Q: What does r2SCAN give for copper gold aluminum selenide (Cu<sub>2</sub>AuAlSe<sub>4</sub>) in I-42m?
A: The colour CIELAB (L*) is 30, the colour CIELAB (a*) is 13, the colour CIELAB (b*) is -22 and the colour CIELAB (C*) is 25.

Q: What does r2SCAN give for magnesium palladium arsenide (Mg<sub>6</sub>Pd<sub>5</sub>As) in Immm?
A: The colour CIELAB (L*) is 84, the colour CIELAB (a*) is 1, the colour CIELAB (b*) is 2 and the colour CIELAB (C*) is 2.